Simulation summary

formula & system & theory & remark & adsorption energy relative to that on the clean surface (positive = destabilized) [eV] \\
\hline
Rh(C2H4)2(acac) adsorbed on Rh(211) precovered with 5.6 Al per nm² & 1.78 nm² cell, acac: acetylacetonate & rev-vdW-DF2 & this method missed its lab check on clean surfaces; it may split as it lands; it binds differently on the clean surface & 0.05 \\
TaI₅ adsorbed on Cl-precovered (7.9 nm⁻²) Si-terminated TaSi₂(10-12) & 1.53 nm² cell & RPBE//rev-vdW-DF2 & the same calculation in rev-vdW-DF2 missed its lab check on clean surfaces; the surface itself rearranges; the layer rearranges into a lower form than its reference; an adsorbed state may be short-lived; may include a further rebuilding of the surface; the clean surface was searched harder than the layer; it binds differently on the clean surface & 1.22 \\
SiHI₂ on nickel-terminated δ-Ni₂Si(100) (axes b < a < c) with a pre-existing silicon coverage of 15.3 atoms per nm² & 1.05 nm² cell & optB88-vdW//rev-vdW-DF2 & the same calculation in rev-vdW-DF2 missed its lab check on clean surfaces; an adsorbed state may be short-lived & 1.25 \\
MoO2I2 adsorbed on Mo(110) precovered with 10.7 NH per nm² & 1.12 nm² cell & optB88-vdW//rev-vdW-DF2 & the same calculation in rev-vdW-DF2 missed its lab check on clean surfaces; the layer rearranges into a higher form than its reference, and a lower one may exist; it may split as it lands & 3.15 \\
MoO₂Br₂* on CH₃-precovered Si-terminated t-MoSi₂(112) (6.5 CH₃ per nm²) & 1.24 nm² cell & rev-vdW-DF2 & this method missed its lab check on clean surfaces; the surface itself rearranges; the layer rearranges into a higher form than its reference, and a lower one may exist; it may split as it lands; an adsorbed state may be short-lived; the layer has a lower arrangement that the search missed; may include a further rebuilding of the surface & 1.54 \\
SiH₄ adsorbed on Co-precovered (5.4 nm⁻²) Si-terminated CoSi₂(111) & 1.12 nm² cell & RPBE//rev-vdW-DF2 & the same calculation in rev-vdW-DF2 missed its lab check on clean surfaces; an adsorbed state may be short-lived; it may split as it lands; it binds differently on the clean surface & -1.23 \\
SiH₂I adsorbed on the O-precovered (12.9 nm⁻²), Si-terminated (112) surface of tetragonal WSi₂ & 1.24 nm² cell & r2SCAN+rVV10//rev-vdW-DF2 & the same calculation in rev-vdW-DF2 missed its lab check on clean surfaces; the surface itself rearranges; an adsorbed state may be short-lived; may include a further rebuilding of the surface & 0.66 \\
SiH₃SiH₂ on Co/Si-terminated CoSi(100) with preadsorbed acac (2.6 nm⁻²) & 1.56 nm² cell, acac: acetylacetonate & rev-vdW-DF2 & this method missed its lab check on clean surfaces; the clean surface's cell may differ in width & 1.69 \\
CH3 adsorbed on Al/Sc-terminated Al3Sc(111) precovered with 2.5 (MeCp) per nm² & 2.03 nm² cell & RPBE//rev-vdW-DF2 & the same calculation in rev-vdW-DF2 missed its lab check on clean surfaces; the surface itself rearranges; may include a further rebuilding of the surface; the clean surface's cell may differ in width & 0.45 \\
AlI₃_ad on the CoAl(110) facet terminated by both Al and Co and already bearing Cl adatoms at an areal density of 6.6 nm⁻² & 0.91 nm² cell & r2SCAN+rVV10//rev-vdW-DF2 & the same calculation in rev-vdW-DF2 missed its lab check on clean surfaces; the energy of spin polarization is rev-vdW-DF2's; the layer rearranges into a higher form than its reference, and a lower one may exist; an adsorbate has partly split; it may split as it lands; a ligand has nearly left the adsorbed molecule; the slab's lower magnetic state isn't used & 2.19 \\
HI on CH₃-precovered Ru(0001) (6.9 CH₃/nm²) & 1.02 nm² cell & RPBE//rev-vdW-DF2 & the same calculation in rev-vdW-DF2 missed its lab check on clean surfaces; an adsorbed state may be short-lived; it binds differently on the clean surface & 0.25 \\
IrCl₃ on the (111) surface of iridium precovered with 7.8 chlorine atoms per nm² & 1.03 nm² cell & optB88-vdW//rev-vdW-DF2 & the same calculation in rev-vdW-DF2 missed its lab check on clean surfaces; the layer rearranges into a higher form than its reference, and a lower one may exist; an adsorbed state may be short-lived; it may split as it lands; the search may have missed a lower arrangement of the layer & 2.25 \\
Al(CH₃)₂Cl on Al-terminated theta-phase CuAl₂(001) with a preadsorbed iodine density of 6.8 × 10¹⁴ atoms/cm² & 1.46 nm² cell & r2SCAN+rVV10//rev-vdW-DF2 & the same calculation in rev-vdW-DF2 missed its lab check on clean surfaces; it binds differently on the clean surface & 0.79 \\
SiH3CH3 adsorbed on Si-terminated MnP-type RhSi(011) (axes b < a < c) precovered with 8.8 CH3 per nm² & 1.58 nm² cell & r2SCAN+rVV10//rev-vdW-DF2 & the same calculation in rev-vdW-DF2 missed its lab check on clean surfaces; the layer rearranges into a lower form than its reference; the search may have missed a lower arrangement of the layer; it binds differently on the clean surface & 0.34 \\
MoCl₄ adsorbed on the N(CH₃)₂-precovered Si-terminated Mo₃Si(110) surface (3.7 N(CH₃)₂/nm²) & 1.35 nm² cell & r2SCAN+rVV10//rev-vdW-DF2 & the same calculation in rev-vdW-DF2 missed its lab check on clean surfaces; the layer rearranges into a higher form than its reference, and a lower one may exist; it may split as it lands; the search may have missed a lower arrangement of the layer & 0.12 \\
Ni(dmap)2 adsorbed on Al/Ni-terminated NiAl(110) precovered with 21.9 Ni per nm² & 1.64 nm² cell, dmap: 1-dimethylamino-2-propoxide & RPBE//rev-vdW-DF2 & the same calculation in rev-vdW-DF2 missed its lab check on clean surfaces; may include the slab's own magnetism; it binds differently on the clean surface & -0.22 \\
Ti(N(CH3)2)4 adsorbed on Si-terminated C54-TiSi2(111) precovered with 3.9 N(CH3)2 per nm² & 1.82 nm² cell & r2SCAN+rVV10//rev-vdW-DF2 & the same calculation in rev-vdW-DF2 missed its lab check on clean surfaces; the search may have missed a lower arrangement of the layer; it binds differently on the clean surface & 1.39 \\
SiH3N(CH3)2 adsorbed on Si-terminated NbSi2(10-12) precovered with 3.9 CH3O per nm² & 1.53 nm² cell & r2SCAN+rVV10//rev-vdW-DF2 & the same calculation in rev-vdW-DF2 missed its lab check on clean surfaces; an adsorbed state may be short-lived; it may split as it lands & 0.69 \\
SiH3SiH2SiH2 adsorbed on Ru/Si-terminated CsCl-type RuSi(110) precovered with 6.2 CO per nm² & 0.97 nm² cell & r2SCAN+rVV10//rev-vdW-DF2 & the same calculation in rev-vdW-DF2 missed its lab check on clean surfaces; an adsorbate has partly split & 2.15 \\
Ni(CO)₄ on Ni/Si-terminated NiSi(111) with 6.9 preadsorbed CO per nm² & 1.16 nm² cell & optB88-vdW//rev-vdW-DF2 & the same calculation in rev-vdW-DF2 missed its lab check on clean surfaces; the surface itself rearranges; an adsorbed state may be short-lived; it binds differently on the clean surface & 0.45 \\
SiH₃N(CH₃)₂ on Si-terminated IrSi(011) (cell axes b < a < c) pre-covered with 7.6 Cl/nm² & 1.57 nm² cell & r2SCAN+rVV10//rev-vdW-DF2 & the same calculation in rev-vdW-DF2 missed its lab check on clean surfaces; it may split as it lands; a pose with a barely broken bond is lower; an adsorbed state may be short-lived; it binds differently on the clean surface & 1.33 \\
RhCl(CO)2 adsorbed on Al/Rh-terminated RhAl(110) precovered with 5.9 CH3 per nm² & 1.01 nm² cell & rev-vdW-DF2 & this method missed its lab check on clean surfaces; it may split as it lands; an adsorbed state may be short-lived & 0.72 \\